First-principles data

AFQMC gives K3H2F (space group I4/mmm, #139) an atomization energy per atom of 2.515 eV atom⁻¹.
AFQMC predicts that BiSCl (space group P3m1) has an atomization energy per atom of 3.042 eV atom⁻¹.
AFQMC predicts that SrO2 (space group Cmcm, #63) has an atomization energy per atom of 4.433 eV atom⁻¹.
AFQMC predicts that Rb2MgH4 (space group I4/mmm) has an atomization energy per atom of 2.129 eV atom⁻¹.
AFQMC gives NaBeP (space group P-6m2, #187) an atomization energy per atom of 3.269 eV atom⁻¹.
AFQMC gives Al2CS (space group I-42d, #122) an atomization energy per atom of 5.179 eV atom⁻¹.
AFQMC predicts that BiInSe3 (space group R3m, #160) has an atomization energy per atom of 3.138 eV atom⁻¹.
AFQMC gives h-BN (space group P63/mmc, #194) an atomization energy per atom of 6.767 eV atom⁻¹. Measurements on BN (P63/mmc) find a cohesive energy of 6.6 eV per atom (hexagonal).
AFQMC predicts that InB3N4 (space group P-4m2, #115) has an atomization energy per atom of 5.573 eV atom⁻¹.
AFQMC predicts that ZnAl2SnN4 (space group Pm, #6) has an atomization energy per atom of 4.727 eV atom⁻¹.
AFQMC gives K2SiH6 (space group Fm-3m, #225) an atomization energy per atom of 2.525 eV atom⁻¹.
AFQMC predicts that B2PSb (space group Pmc21, #26) has an atomization energy per atom of 4.595 eV atom⁻¹.